DFT results

DFT (PBEsol) gives a neutral Ge antisite on the Si site in WGeSi (space group Cmcm) (36 atoms per supercell) a density of states N(E) averaged over approximately E_F ± 0.4 eV of 0.202 states/eV per atom.

DFT-LDA predicts that Ga incorporated on the B sublattice in Ni2B (space group I4/mcm) (doped with 12.5% gallium) has a density of states N(E) averaged over approximately E_F ± 0.4 eV of 0.661 states/eV per atom.

DFT (PBE) gives Bi substituting for Sb in costibite CoSbS (space group Pmn21) (1 in 8) a density of states N(E) averaged over approximately E_F ± 0.4 eV of 0.270 states/eV per atom.

DFT (PBEsol) predicts that In2LaCa (space group I4/mmm) has a density of states N(E) averaged over approximately E_F ± 0.4 eV of 0.662 states/eV per atom and a ΔH_mix relative to CaIn (I4/mmm) and LaIn (I4/mmm) of -7.810 meV/atom.

DFT (PBEsol) predicts that Pb3C2Sn (space group C2221) has a density of states N(E) averaged over approximately E_F ± 0.4 eV of 0.274 states/eV per atom.

DFT (PBE) gives a 2D sheet of V3NbS4Se4 a density of states N(E) averaged over approximately E_F ± 0.4 eV of 0.584 states/eV per atom, a near-E_F spin polarization of 24.21 % and a largest local spin magnetic moment μ_spin of 0.913 μ_B.

DFT (PBE) predicts that the (11-20) surface plane of NiAs-type CrSb (space group P63/mmc) (8.0 Å thick) has a density of states N(E) averaged over approximately E_F ± 0.4 eV of 0.618 states/eV per atom, a near-E_F spin polarization of 42.51 % and a largest local spin magnetic moment μ_spin of 3.311 μ_B.

DFT (PBEsol) predicts that a neutral Sn antisite on the Ga site in SnGa2Ag9 (space group P-3) (36 atoms per supercell) has a density of states N(E) averaged over approximately E_F ± 0.4 eV of 0.302 states/eV per atom.